Cu [Fm-3m], boron atoms inserted at random interstitial positions, concentration of 2.9 per 100 host sites, no thermal vibrations, isotropic average
functional: PBEsol + Kubo-Greenwood
remark: not checked against measurements
electrical resistivity in the T → 0 limit: 12.1 μΩ-cm
residual resistivity per unit defect concentration: 4.2 μΩ cm per % of sites

AlN, carbon incorporated on the aluminum sublattice, charge +2, spin 1/2, about Cs symmetry, nucleus: N with 3 Al at 1.88 to 1.90 Å, with the most spin
functional: DD-PBE0 on HSE06 geometries
isotropic hyperfine parameter A_iso of ¹⁴N: 23.9 MHz
b(¹⁴N) in A∥ = a + 2b: 37.5 MHz
quadrupolar coupling constant C_Q for nitrogen-14: 5.83 MHz
site spin magnetisation (Voronoi-cell integration): 0.829 electrons

loss of one N atom from adsorbed CH2N to the Ni/Si-terminated NiSi(111) surface, leaving CH2* and N*
functional: RPBE//rev-vdW-DF2
activation barrier relative to the adsorbed reactant: 1.61 eV

amorphous In-Ga-Zn-O (In:Ga:Zn = 1:3:2), Ga atom (bonded to 4 O; 3.15 Å from the defect) at an O vacancy holding two H (charge 0; as two H on metals; the missing O was bonded to 2 Ga and 1 Zn; nearest metals Ga at 1.9 Å, Ga at 2.0 Å, Zn at 2.2 Å, Ga at 3.1 Å and Ga at 3.2 Å)
functional: DFT (r2SCAN)
remark: not checked against measurements; a learned potential made the glass; with the core hole its sign may differ
initial-state Ga 1s core-level shift (CLS) from the mean Ga binding energy in the defect-free film: 0.13 eV
initial-state Ga 1s core-level binding energy shift relative to the same atom in the defect-free structure: -0.04 eV

1T-HfS2 [P-3m1], interstitial As
functional: hybrid DFT (HSE06)
remark: a lower state may be missing; a further charge may be stable; this method missed its lab check
lowest stable defect charge state: -1 e

bare Ru(0001), reaction [C5H6O2]H* + RuCp2 → [C5H6O2]Ru(C5H5)* + CpH (RuCp2 = bis(cyclopentadienyl)ruthenium) at a full inhibitor layer of acetylacetone (enol) (bound by Hacac → C5H7O2* + ½ H2; 2.5 per nm²), 1.57 nm² cell, gas at 10 Pa
functional: transition-state theory on r2SCAN+rVV10
remark: not checked against measurements; with estimated vibrations
base-10 logarithm of the Arrhenius A factor for reaction from the adsorbed precursor state in s⁻¹ at 250 °C: 12.1
base-10 logarithm of the unimolecular rate constant from the adsorbed state in s⁻¹ at 250 °C: -11.4

Ge(100)-(2×1), with one H on each dimer atom, etch step (*Ge)2(*GeH)GeH + H2(g) → (*Ge)2GeH2 + *GeH2 (H2 breaking the Ge-Ge dimer bond), 1.28 nm² cell
functional: r2SCAN+rVV10
remark: this method missed its lab check on barriers
activation energy E_a with respect to the adsorbed reactant state: 2.12 eV
barrier height relative to the separated reactants: 2.11 eV
reverse activation energy: 2.09 eV

the aqueous conversion of [Cu(C6H5O7)(H2O)3]⁻ (octahedral, doublet, ligand bound by 1 alcohol OH and 2 carboxyl O, protonated at coordinated alcohol O) to [Cu(C6H5O7)(H2O)3]⁻ (square pyramidal, doublet, ligand bound by 1 alcohol OH and 1 carboxyl O, protonated at coordinated alcohol O), ligand, in any protonation state: citrate
functional: ωB97M-V/SMD//B3LYP-D4 with 12 explicit outer waters and a learned potential's vibrations
remark: not checked against measurements; unsure by about 10 kJ/mol
standard Gibbs energy change (ΔG°, 25 °C): 36.0 kJ mol⁻¹

benzene adsorbed on amorphous SiO2 with 2.1 OSiMe3 and 2.1 OH per nm², adsorbed as the whole molecule, 0.69 per square nanometre
functional: HSE06-D3//r2SCAN+rVV10
remark: not checked against measurements; one small patch, and a learned potential made the glass; the surface is metastable, as it has a lower form
E_slab+ads − E_slab − E_ads,free: -0.53 eV

near-interface O vacancy in HfO2/Si(001), 0.3 Å into the amorphous HfO2 from interface 1, the upper (001) face of Si against HfO2, total charge 0, reaction: among the atoms of the O vacancy + H2, a step that breaks Si-H, Si-H and O-Hf and forms Si-H and Si-H
functional: r2SCAN + transition-state theory with a kT/h prefactor
remark: one path at one site in one model; a more direct path may be much lower; not checked against measurements
log10 of the zero-point-energy-corrected forward reaction frequency in Hz (s⁻¹) at 125 °C: -0.4
log10 of the zero-point-energy-corrected forward reaction frequency in Hz (s⁻¹) at 400 °C: 5.3
log10 of the ZPE-corrected reverse rate constant in s⁻¹ at 125 °C: 3.3
log10 of the ZPE-corrected reverse rate constant in s⁻¹ at 400 °C: 7.4

gaseous BH, name: boron monohydride
functional: ωB97X-D3(BJ)
ZPE correction: 0.147 eV
harmonic wave number ν̃_harm: 2369 cm⁻¹

loss of one Cl atom from adsorbed ScCl3 to the Al/Sc-terminated Al3Sc(111) surface, leaving ScCl2* and Cl*
functional: harmonic transition-state theory on optB88-vdW//rev-vdW-DF2
remark: the same calculation in rev-vdW-DF2 missed its lab check on barriers
base-10 logarithm of the forward reaction rate constant in s⁻¹ at 200 °C: 5.0
base-10 logarithm of the forward reaction rate constant in s⁻¹ at 300 °C: 6.4
base-10 logarithm of the forward reaction rate constant in s⁻¹ at 400 °C: 7.3
log10 of the reverse reaction rate per site in s⁻¹ at unit coverages and 300 °C: 12.2
log10 of the reaction probability per incident gas molecule at 300 °C: 0.0

C [Fd-3m], substitutional nickel, μ_tot(q = +2) = 0 μB, μ_tot(q = +1) = 1 μB
functional: HISS
remark: such values missed their lab check
Franck–Condon energy E_FC in final charge state +2, from the ground-state geometry of initial charge state +1: 0.28 eV
mean number of phonons emitted (Huang–Rhys factor) on relaxing in charge state +2 from the charge +1 geometry: 6.3
effective phonon energy ħΩ in charge state +2, along the +2/+1 configuration coordinate: 44 meV
Franck–Condon energy E_FC in final charge state +1, from the ground-state geometry of initial charge state +2: 0.26 eV
mean number of phonons emitted (Huang–Rhys factor) on relaxing in charge state +1 from the charge +2 geometry: 6.0
effective phonon energy ħΩ in charge state +1, along the +2/+1 configuration coordinate: 44 meV

loss of one H atom from adsorbed CH3O to the Al/Rh-terminated RhAl(110) surface, leaving HCHO* and H*
functional: optB88-vdW//rev-vdW-DF2
remark: the same calculation in rev-vdW-DF2 missed its lab check
activation barrier relative to the adsorbed reactant: 1.11 eV

amorphous HfO2 on amorphous In3GaZn2O8, In atom (bonded to 7 O at 2.08 to 2.48 Å; 4.8 Å into the amorphous In3GaZn2O8 from the interface) in a stack
functional: r2SCAN ΔSCF on HSE06 geometries
remark: atoms' shifts narrowly missed their lab check; one small model of the interface
In 3d core-level shift with respect to the mean binding energy in the a-In3GaZn2O8 interior: -0.36 eV

beta-Ga2O3, interstitial palladium diffusion, path: the lowest for long-range travel along one line, charge +2
functional: DFT-PBEsol
remark: not checked against measurements
diffusion energy barrier: 1.13 eV

NHN(ads) → N2(ads) + H(ads) on the Mo(110) surface
functional: rev-vdW-DF2
remark: this method missed its lab check
activation barrier relative to the adsorbed reactant: 1.16 eV

corundum (Al2O3), carbon incorporated on the aluminum sublattice neighboring zirconium incorporated on the aluminum sublattice, charge +2, C3 symmetry, local vibrational mode: the highest of 2, 2-fold degenerate
functional: DFT (r2SCAN)
remark: its lab check passed, but had no case like this
harmonic isotopic shift Δν relative to ¹²C on ¹³C labeling of the defect's C atom: -41.0 cm⁻¹

single-layer HfS2 capped with an oppositely oriented SnS2 monolayer in the AbC BaC arrangement, site order bottom to top, uppercase = anion, coherently strained layers
functional: rev-vdW-DF2 with spin-orbit coupling
remark: not checked against measurements
computed band-gap energy: 1.05 eV

amorphous In-Ga-Zn-O (In:Ga:Zn = 3:1:2), Zn atom (bonded to 4 O at 1.91 to 2.00 Å) (the lower in coupling of 2 such), quenched structure 1, no defects
functional: LAK on r2SCAN geometries
remark: such values missed their lab check; a learned potential made the glass
⁶⁷Zn quadrupolar coupling constant C_Q: 14.6 MHz

clean TiN(100), reaction RuO4 → RuO3* + O* at a full inhibitor layer of butanethiol (bound by BuSH → C4H9S* + ½ H2; 5.6 per nm²), supercell area 1.78 nm², p_gas = 10 Pa
functional: transition-state theory on optB88-vdW//r2SCAN+rVV10
remark: not checked against measurements; a surface atom is drawn up, over an unknown barrier; from a constrained structure, not a true saddle; other bonds change too; the inhibitors move aside, over an unknown barrier; the reference layer relaxed to a lower form; the top may be a constrained point on the way into the layer; with estimated vibrations
base-10 logarithm of the unimolecular rate constant from the adsorbed state in s⁻¹ at 250 °C: -2.5

Si0.5Ge0.5(100)-(2×1):H surface (initially one H per dimer atom) with HF added at a coverage of 0.8 nm⁻², recoil ejection of H from the surface, 1.22 nm² slab at 0 K, outermost H launched along the outward normal, 1 bond to substrate Ge
functional: r2SCAN molecular dynamics
remark: not checked against measurements
threshold recoil energy E_th: 3.24 eV
ratio of the recoil energy threshold to the removal energy with atoms held fixed: 1.02

polar orthorhombic (Pca21) HfO2 with Cd on 3.12% of the cation sites and compensating vacancies on 1.56% of the O sites, fully relaxed, single Hf31CdO63 SQS
functional: r2SCAN+rVV10
one third of the trace of the static dielectric tensor at fixed strain: 20.8
ε_a at fixed strain (static, long axis): 18.7
low-frequency dielectric constant along [010], clamped cell: 22.1
κ along the polar axis c (static, fixed strain): 21.5

wurtzite BeO with Mg on 41.7% of the cation sites, stress-free, one quasi-random Be28Mg20O48 cell, single domain
functional: DFT (r2SCAN)
remark: not checked against measurements
stiffness matrix element C11: 180 GPa
stiffness matrix element C12: 68 GPa
stiffness matrix element C13: 107 GPa
stiffness matrix element C33: 217 GPa
stiffness matrix element C44: 86 GPa